DFT results

Formula & Symmetry & System & Method & Remark & Magnetic moment [μB per atom] \\
\hline
Mn$_3$Co$_2$ (001) & C2/m & 11.6 Å film & DFT-PBEsol & doubtful & 0.53 \\